Computed values

Task: estimate the MACE-MPA-0 (machine-learned potential) result for Hg2Zn6SeS7 [Cm] (close pair).
Answer: defect pairing energy (negative when pairing is favourable) 0.139 eV

Task: estimate the r²SCAN-L result for Ge2 Si13 Yb9 [R3, rhombohedral] (distant pair) (remark: doubtful: it includes the strain energy of another functional's geometry).
Answer: defect pairing energy (negative when pairing is favourable) 0.018 eV

Q: What does DFT-HSE06 give for the zinc gold gallium antimonide Zn$_{2}$Au$_{10}$Ga$_{9}$Sb$_{9}$ [P31m, trigonal] (near configuration) (remark: doubtful: it includes the strain energy of another functional's geometry)?
A: The defect pairing energy (negative when pairing is favourable) is -0.129 eV.

Q: What does DFT-PBEsol give for Cl2 Ni6 O19 V6 [P1, triclinic] (middle impurity pair) (remark: doubtful: the cells may differ in a second way, such as a distortion that only some of them made, so their differences needn't come from the stated change)?
A: The defect pairing energy (negative when pairing is favourable) is -0.365 eV.

Q: What does DFT-HSE06 give for Ca1 Sb7 Te6 [Cm, monoclinic] (middle impurity pair) (remark: doubtful: it includes the strain energy of another functional's geometry)?
A: The defect pairing energy (negative when pairing is favourable) is 2.124 eV.

Task: estimate the DFT-r2SCAN result for the Ti-Pd-Ir compound Ti$_{11}$PdIr$_{4}$ [Cc, monoclinic] (distant pair) (remark: doubtful: the cell, or its vacuum, may be too small for this result).
Answer: defect pairing energy (negative when pairing is favourable) 0.206 eV

Task: estimate the SevenNet-l3i5 (machine-learned potential) result for the Lu-Ti-Co compound LuTi$_{7}$Co$_{8}$ [I4/mmm, tetragonal] (near configuration).
Answer: defect pairing energy (negative when pairing is favourable) -0.307 eV

Q: What does SevenNet-0 (machine-learned potential) give for TiIn7As5Sb3 [Cm] (middle pair) (remark: doubtful: the cells may differ in a second way, such as a distortion that only some of them made, so their differences needn't come from the stated change)?
A: The defect pairing energy (negative when pairing is favourable) is 0.531 eV.

Q: What does rev-vdW-DF2+U give for BaSr5TiO8 [Immm] (far pair) (remark: doubtful: it includes the strain energy of another functional's geometry)?
A: The defect pairing energy (negative when pairing is favourable) is -0.051 eV.

Task: estimate the DFT-r2SCAN result for the Sr-Y-Cd-Ag compound Sr$_{6}$Y$_{3}$CdAg$_{5}$ [Cmmm, orthorhombic] (near configuration) (remark: doubtful).
Answer: defect pairing energy (negative when pairing is favourable) -0.024 eV

Q: What does DFT-HSE06 give for Bi2 F1 O9 Rb2 Sr4 [Pmmm, orthorhombic] (middle impurity pair) (remark: doubtful: it includes the strain energy of another functional's geometry)?
A: The defect pairing energy (negative when pairing is favourable) is 0.312 eV.

Q: What does DFT-PBEsol give for Ge23 Se1 [P1, triclinic] (near configuration) (remark: doubtful: the cells may differ in a second way, such as a distortion that only some of them made, so their differences needn't come from the stated change)?
A: The defect pairing energy (negative when pairing is favourable) is -0.560 eV.

Task: estimate the DFT-r2SCAN result for Al4 I1 In4 S7 [Cm, monoclinic] (distant pair) (remark: doubtful: it includes the strain energy of another functional's geometry).
Answer: defect pairing energy (negative when pairing is favourable) 0.385 eV

Q: What does r²SCAN+SOC give for the Au-Cd-Cu-Zn compound Au$_{8}$CdCu$_{5}$Zn$_{2}$ [P$\bar{1}$, triclinic] (middle impurity pair) (remark: doubtful: it includes the strain energy of another functional's geometry)?
A: The defect pairing energy (negative when pairing is favourable) is -0.146 eV.

Task: estimate the DFT (LDA) result for Cl1 Si15 [R$\bar{3}$m, rhombohedral] (near configuration) (remark: doubtful: it includes the strain energy of another functional's geometry).
Answer: defect pairing energy (negative when pairing is favourable) -2.124 eV

Q: What does DFT-r2SCAN give for Bi2 In9 La3 Te16 Y6 [P1, triclinic] (near configuration) (remark: doubtful: the reference from which the result counts may be unsound)?
A: The defect pairing energy (negative when pairing is favourable) is 0.121 eV.

Task: estimate the r²SCAN+SOC result for the La-Mo-Ir compound LaMo$_{11}$Ir$_{4}$ [Immm, orthorhombic] (near configuration) (remark: doubtful: it includes the strain energy of another functional's geometry).
Answer: defect pairing energy (negative when pairing is favourable) -0.750 eV

Q: What does PBEsol+D3(BJ) give for Al9 Ga15 P2 S10 Se12 [Cm, monoclinic] (distant pair) (remark: doubtful: it includes the strain energy of another functional's geometry)?
A: The defect pairing energy (negative when pairing is favourable) is -0.218 eV.

Q: What does HSEsol give for As2 Be25 Te27 [Imm2, orthorhombic] (near configuration) (remark: doubtful: it includes the strain energy of another functional's geometry)?
A: The defect pairing energy (negative when pairing is favourable) is -1.842 eV.

Q: What does HSE12s give for Li2Ni13Au5 [C2/m] (middle pair) (remark: doubtful: it includes the strain energy of another functional's geometry)?
A: The defect pairing energy (negative when pairing is favourable) is 3.698 eV.

Q: What does DFT-HSE06 give for P1 Pb6 Sn1 Te6 [P1, triclinic] (distant pair) (remark: doubtful: it includes the strain energy of another functional's geometry)?
A: The defect pairing energy (negative when pairing is favourable) is -0.019 eV.

Task: estimate the mBEEF result for Ge1 Ni2 Si5 Zr6 [P1, triclinic] (middle impurity pair) (remark: doubtful: it includes the strain energy of another functional's geometry).
Answer: defect pairing energy (negative when pairing is favourable) 0.010 eV

Task: estimate the DFT-PBEsol result for C1 Mg12 Se11 [Cc, monoclinic] (middle impurity pair) (remark: doubtful: the cells may be in different spin or electronic states, so their differences needn't come from the stated change).
Answer: defect pairing energy (negative when pairing is favourable) -0.447 eV

Q: What does DFT-r2SCAN give for Au3 Cd2 Cu10 La6 Sn9 [C2, monoclinic] (near configuration) (remark: doubtful)?
A: The defect pairing energy (negative when pairing is favourable) is -0.172 eV.